{"formula": "lithium nitride (LiN3)", "sg": "C2/m", "xc": "DFT-LDA", "theoretical band-gap energy [eV]": 3.38}
{"formula": "Al5P3Bi2", "sg": "R3m", "xc": "DFT (PBEsol)", "mean density of states in a window of roughly ±0.2 eV centred on EF [states/eV per atom]": 0.105, "shear modulus (VRH average) [GPa]": 29.05, "Hill-averaged Young's modulus [GPa]": 75.37, "stiffness matrix element C11 [GPa]": 102.8, "stiffness matrix element C12 [GPa]": 42.81, "stiffness matrix element C13 [GPa]": 35.36}